First-principles data

RPBE ΔSCF on r2SCAN+rVV10 geometries gives an N atom (in C2H5N; bonded to 2 C, and to 2 W of the surface) of the adsorbed product of the step NMe2* → MeN=CH2* + H* (earlier: NMe2 is adsorbed alone) on clean W(110) (adsorbate coverage of 0.88 per nm²) (remark: not checked against measurements; the product may have lower forms) a core-level N 1s binding-energy shift (relative to N bonded to H and 2 C in gaseous HNMe2, after adding the adsorbate-free surface's work function) of -1.49 eV.

ωB97M-V/SMD//B3LYP-D4 with 12 explicit outer waters gives the aqueous equilibrium [Fe(C3H3O4)(H2O)5]⁺ ⇌ [Fe(C3H2O4)(H2O)4] + H2O + H⁺ (ligand, in any protonation state: malonate) (remark: this method missed its lab check; the method's mean absolute error on like measurements is 1.6 log units) a pKa at 25 °C of 1.5 and a standard Gibbs energy of reaction at 25 °C of 8.7 kJ/mol.

rev-vdW-DF2 predicts that the surface reaction CH$_{3}$CH$_{2}$I(ads) → C$_{2}$H$_{5}$(ads) + I(ads) on Cp-covered Mo(110) (2.3 Cp nm⁻²) (supercell area of 1.75 nm²) (remark: this method missed its lab check on clean surfaces' barriers; any barrier to entering the layer is left out) has an energy of the transition state relative to the gas-phase reactant of -1.05 eV.

r2SCAN+rVV10//rev-vdW-DF2 gives the reaction CNH* → NH* + C* on Al/Cu-terminated η2-CuAl(001) (axes b < c < a) (remark: the same calculation in rev-vdW-DF2 missed its lab check; the surface itself rearranges) an activation barrier from the adsorbed reactant of 1.31 eV.

r2SCAN with HSE06 band edges gives an Ar interstitial in B-niobia (remark: a lower state may be missing; the carriers may be the host's own; the guest may have taken a host atom's site; such peaks were too low in GaN) an emission peak if radiative (electron capture at charge +3) of 1.50 eV.

DD-r2SCAN predicts that Zr-site Tc in monoclinic zirconium oxide (spin state with total moment 2 μB for defect charge -3 and 1 μB for defect charge -4, metastable form of the defect at charge -4) (remark: one charge is never the lowest (negative U); the spin is unsure; from an extrapolated curve; such values missed their lab check) has a relaxation energy (charge -4, from the geometry of charge -3) of 1.07 eV and a Huang Rhys factor (charge -4, from the geometry of charge -3) of 33.

HSE06 on r2SCAN geometries predicts that a Zn atom (bonded to 4 O at 1.93 to 2.03 Å) (the higher in coupling of 2 such) in a-InZnO (In:Zn = 2:1) (undefected host, quenched structure no. 4) (remark: such values missed their lab check; a learned potential made the glass; the sign means little, as η is near 1) has a quadrupole coupling C_Q of ⁶⁷Zn of 17.2 MHz.

r²SCAN gives an O atom (bonded to 2 In, 1 Ga and 1 Zn; 3.62 Å from the defect) at an O vacancy (charge +2; the missing O was bonded to 2 In, 1 Ga and 1 Zn; nearest metals Zn at 2.3 Å, Ga at 2.3 Å, In at 2.4 Å, In at 2.4 Å and Zn at 3.7 Å) in amorphous InGaZnO4 (cooled at 3 K/ps) (remark: such values missed their lab check; a learned potential made the glass; the sign means little, as η is near 1) a quadrupole coupling C_Q of ¹⁷O of 1.50 MHz and a field-gradient asymmetry η of 0.91.

r2SCAN+rVV10//rev-vdW-DF2 predicts that Rh(CH2CHCH2)(CO)2 adsorbed on Al/Rh-terminated RhAl(110) precovered with 4.0 C2H5 per nm² (1.01 nm² cell) (remark: the same calculation in rev-vdW-DF2 missed its lab check on clean surfaces; the layer rearranges into a higher form than its reference, and a lower one may exist) has an adsorption energy (negative if bound) of -2.77 eV and a change in adsorption energy from the clean surface (positive if weaker) of 0.56 eV.

HSE06 on r2SCAN geometries gives an O atom (bonded to 2 In and 2 Zn; 2.82 Å from the defect) at interstitial H (charge -1; as H on metal; nearest metals In at 1.8 Å, Zn at 1.9 Å, Zn at 2.1 Å, In at 2.9 Å and In at 2.9 Å) in a-InZnO (In:Zn = 1:2) (remark: such values missed their lab check; a learned potential made the glass; usually not the lowest form at this charge) a quadrupole coupling C_Q of ¹⁷O of 2.49 MHz.

DD-RSH-CAM predicts that Ti-site Cd in tetragonal lead titanium oxide (#99) (remark: a further charge may be stable) has a highest stable charge of 0.00 e and a lowest stable charge of -2 e.

r²SCAN predicts that a N interstitial next to a Ti vacancy in tetragonal titanium trialuminide (Al$_{3}$Ti) (#139) (Strukturbericht D0_22) has a relaxation volume (256-site supercell) of -0.1 Å³, a distance from the defect atom to the nearest Al atom of 1.91 Å and a distance from the N defect atom to the center of the vacant site of 1.88 Å.

harmonic transition-state theory on RPBE//rev-vdW-DF2 predicts that the conversion of adsorbed Hf(NH)F2 to adsorbed Hf(HF)NF on the Hf/N-terminated HfN(100) surface (remark: probably too high; no saddle, and the path may rise further) has a log10 of the forward rate constant in s⁻¹ (200 °C) of -15.4, a log10 of the forward rate constant in s⁻¹ (300 °C) of -10.3 and a log10 of the forward rate constant in s⁻¹ (400 °C) of -6.8.

rev-vdW-DF2 predicts that the transition state for diffusion of F into the Si/Ti-terminated C54-TiSi2(131) surface (axes a < b < c, the most weakly bound atom of an adsorbed layer of 5.4 F atoms/nm² (4 per cell), with the others left on the surface, between its most stable site on the surface and that up to 2.15 Å deep) (remark: the saddle leads to a state with a displaced host atom) has a height of F above the clean surface's top atoms of -0.42 Å, a distance from F to the nearest Si of 1.87 Å, a distance from F to the nearest Ti of 1.98 Å, a distance from F to the nearest other F of the layer of 3.00 Å and a Bader charge of F of -0.90 e.

r²SCAN predicts that C on O's site near the interface of amorphous HfO2 on amorphous In3GaZn2O8 (2.5 Å into the amorphous In3GaZn2O8 from interface 1) (remark: one site in one model; a metastable level in HSE06; the glass itself may hold the carrier; includes a wider rearrangement of the stack; its depth differs with its charge; the same calculation in HSE06 missed its lab check) has a transition level above valence band of amorphous In3GaZn2O8 (+3/+2) of 1.12 eV.

r²SCAN gives an O atom (bonded to 3 Ga; 2.69 Å from the defect) at an O vacancy holding one H (charge -1; as H on metal; the missing O was bonded to 1 In and 2 Ga; nearest metals Ga at 1.4 Å, Ga at 1.6 Å, In at 2.4 Å, Ga at 2.9 Å and Ga at 3.4 Å) in a-InGaO (In:Ga = 1:5) (remark: such values missed their lab check; a learned potential made the glass; metals trap two of the electrons, and in HSE06 such forms are almost never as stable as charge +1) a quadrupole coupling C_Q of ¹⁷O of 5.70 MHz and a field-gradient asymmetry η of 0.63.

PBEsol ΔSCF on r2SCAN+rVV10 geometries gives a C atom (in C2H5Zn; bonded to 3 H and C) of the adsorbed product of the step ZnEt2 → ZnEt* + Et* on bare Cu(100) (coverage 0.99 per nm²) (remark: not checked against measurements; the product may have lower forms) a core-level C 1s binding-energy shift (relative to C bonded to 3 H and C in gaseous ZnEt2, after adding the adsorbate-free surface's work function) of -1.34 eV.

HSE06-D3(BJ)//r2SCAN+rVV10 with a ωB97M-V cluster correction gives the reaction SiH3* → SiH2* + H* (decomposition of an adsorbed fragment; the group's H moves to a surface C atom that is bonded to its site) at two bonded surface atoms (C-SiH3 and bare C) on otherwise H-covered diamond(110) (1.07 nm² cell) (remark: r2SCAN+rVV10 missed its lab check on barriers; the reference surface relaxed to a lower form) an activation barrier of 1.12 eV and a reverse barrier of 1.28 eV.

r2SCAN on HSE06 geometries gives Ga-site Sn next to a Ga vacancy in monoclinic gallia (charge -1, spin 1/2, on the Ga site with 4 O at a mean 1.84 Å and the Ga site with 4 O at a mean 1.84 Å, about Cs symmetry, nucleus: Sn with 6 O at 2.02 to 2.06 Å, part of the defect, 3.71 Å from the atom with the most spin) (remark: this charge is never the stable one; the isotropic part lacks core polarization) an isotropic ¹¹⁹Sn hyperfine coupling a of 6.70 MHz and an axial ¹¹⁹Sn hyperfine coupling b (A∥ = a + 2b) of -0.64 MHz.

r2SCAN+rVV10 predicts that one Xe atom on free-standing monolayer h-BN with a 13-atom hole (the three rings about one B) whose 9 rim atoms each carry one H (remark: r2SCAN+rVV10 missed its lab check on the few such cases measured) has an adsorption energy (in its physisorption well, negative if bound) of -0.215 eV and a barrier to pass through the sheet from its physisorption well of 0.081 eV.

HISS predicts that N on O's site next to interstitial H in wurtzite ZnO (P63mc) (net spin 1 μB at charge +1 and 0 μB at charge 0, in a metastable form at charge 0) (remark: the carrier changes its orbital on the way; one vibration describes it poorly; such barriers missed their lab check, and real ones can be far lower) has a classical capture barrier from the configuration-coordinate curves (electron capture at charge +1) of 0.84 eV, a Marcus capture barrier (electron capture at charge +1) of 0.39 eV and a Marcus capture barrier (hole capture at charge 0) of 0.00 eV.

r²SCAN gives an O atom (bonded to 3 In and 1 Ga; 2.70 Å from the defect) at interstitial H (charge -1; as H on metal; nearest metals In at 1.8 Å, In at 2.2 Å, Ga at 2.7 Å, Zn at 2.8 Å and Ga at 2.9 Å) in amorphous phase of In-Ga-Zn-O with 2:1:2 cation stoichiometry (remark: such values missed their lab check; a learned potential made the glass; usually not the lowest form at this charge) a quadrupole coupling C_Q of ¹⁷O of -2.76 MHz and a field-gradient asymmetry η of 0.76.

CCSD(T)//ωB97X-D3(BJ) gives the gas-phase dissociative ionization e⁻ + SiH(NMe2)3 → SiH(NMe2)2⁺ + NMe2 + 2 e⁻ (remark: not checked against measurements) a thermochemical threshold energy at 0 K of 9.57 eV.

LAK on r2SCAN geometries gives an O atom (bonded to 2 In and 1 Ga; 3.91 Å from the defect) at an O vacancy holding one H (charge -1; as H on metal; the missing O was bonded to 2 In and 1 Ga; nearest metals Ga at 1.8 Å, In at 2.0 Å, In at 2.4 Å, In at 3.4 Å and In at 3.5 Å) in a-InGaO (In:Ga = 2:1) (remark: such values missed their lab check; a learned potential made the glass; it may ionize in a larger cell; metals trap two of the electrons, and in HSE06 such forms are almost never as stable as charge +1; includes a lasting rearrangement of the glass) a quadrupole coupling C_Q of ¹⁷O of 4.01 MHz.

ωB97X-D3(BJ) gives gaseous Nb(OH)4Cl a dipole moment of 1.23 D.

r2SCAN on r2SCAN+rVV10 geometries predicts that a surface Al atom (bonded to 3 N, and to S of the adsorbate; 1.7 Å below the adsorbate-free surface's top heavy atom) beside intact adsorbed H2S on AlN(0001) with 0.75 F per top-layer Al atom (adsorbate coverage of 1.00 per nm²) (remark: the slab has an unscreened polarization field; a bond of the surface opens) has a Bader charge of Al (ground state) of 2.37 e and a Bader charge of Al (with the core hole, counting its charge) of 2.52 e.

ωB97M-V/SMD//B3LYP-D4 predicts that the cleavage of the Si–H bond in Si(SiH$_{3}$)$_{3}$-H (Si cluster model) by aqueous HF$_{2}$⁻ (with 4 extra explicit water molecules and 1 M etchant, via an associative route) (remark: this method missed its lab check) has a gas-phase electronic part of the Gibbs energy barrier at 25 °C of 40.9 kJ/mol, a continuum solvation part of the Gibbs energy barrier at 25 °C of 20.7 kJ/mol, a zero-point part of the Gibbs energy barrier at 25 °C of -10.9 kJ/mol, a thermal enthalpy part of the Gibbs energy barrier at 25 °C of 10.6 kJ/mol and an entropic (-TΔS) part of the Gibbs energy barrier at 25 °C of 26.5 kJ/mol.

PBEsol predicts that a single Ti atom adsorbed at the B step edge (triangular microfacet) of Ru(0001) (remark: the same calculation in r2SCAN+rVV10 missed its lab check on barriers) has a hopping barrier on the upper terrace of 0.383 eV, a hopping barrier along the step's foot of 0.205 eV, a barrier for descending the step by a hop, from its upper edge of 0.839 eV, a Ehrlich-Schwoebel barrier by a hop (descent saddle less terrace saddle) of 0.646 eV, a barrier for descending the step by exchange, from its upper edge of 0.676 eV and a Ehrlich-Schwoebel barrier by exchange (descent saddle less terrace saddle) of 0.483 eV.

rev-vdW-DF2 gives an ordered monolayer of the amine C4H11N (R-NH2 → RNH2*, R = butyl) on clean Pd(111) (Γ = 3.81 molecules nm⁻², 1/cell) (remark: this kind of calculation missed its lab check; r2SCAN+rVV10's magnetism here may be an artefact; such changes were mostly too negative) a change in work function on coating of -2.74 eV.

r2SCAN+rVV10 predicts that a parallel-plate capacitor of wurtzite-type AlN(0001) with both Ag(001) plates grounded (ferroelectric: 8 cation layers, single domain, electrodes: FCC Ag strained to the ferroelectric, interfaces: abrupt) (remark: not checked against measurements) has a lower principal strain of the electrode to fit the film (positive if tensile) of -7.0 % and a higher principal strain of the electrode to fit the film (positive if tensile) of -6.1 %.

DD-PBE0 on HSE06 geometries gives Ga-site Be next to Ga-site Mg in wurtzite gallium(III) nitride (#186) (charge -1, spin 1/2, about C1 symmetry, nucleus: Ga with 4 N at 1.94 to 1.96 Å, 3.44 Å from the atom with the most spin) (remark: the sign means little, as η is near 1) a quadrupole coupling eQVzz/h of ⁶⁹Ga of -5.94 MHz.

RPBE//r2SCAN+rVV10 predicts that the removal of one surface atom as NbF3(g) on initially bare Nb(110), after adsorbing 19.6 F per nm² (0.92 nm² cell) (remark: not checked against measurements; a rebuilt layer, which a real surface needn't reach; an upper bound) has a removal energy (at the easiest site found, with any ligands taken from the surface) of 3.96 eV.